Simulation summary

Task: estimate the r2SCAN+D3(BJ) result for orthorhombic ordered MgSe₀.₈Te₀.₂ (Imm2, orthorhombic) (remark: doubtful: it includes the strain energy of another functional's geometry).
Answer: ΔE_f -1.4 eV/atom

Task: estimate the DFT-r2SCAN result for orthorhombic LiW (Pmma, orthorhombic).
Answer: ΔE_f 0.7 eV/atom

Q: What does rev-vdW-DF2 give for tetragonal CuO₄Pb₂Zn (P4/mmm, tetragonal) (remark: doubtful: it includes the strain energy of another functional's geometry)?
A: The ΔE_f is -1.0 eV/atom.

Q: What does PBE+U give for Ruddlesden-Popper F₇K₃Mn₂?
A: The ΔE_f is -3.0 eV/atom.